[DFT (r2SCAN)] Ru (P63/mmc, no. 194), interstitial O paired with Mn substituting for Ru, 96-site cell, d_pair = 3.22 Å, 2 host neighbors in common, CN(O–Ru) = 4: shortest O-Ru interatomic distance = 1.87 Å